{"compound": "Au2 S4 Sn1 Sr1(100) slab", "space_group": "I222", "system": "film thickness 16.2 Å", "method": "hybrid DFT (HSE06)", "calculated Eg (direct) [eV]": 2.013}
{"compound": "Hf1 O8 Si1 Ti2(010) slab", "space_group": "Imm2", "system": "film thickness 9.7 Å", "method": "DFT-PBEsol", "calculated Eg (direct) [eV]": 1.214}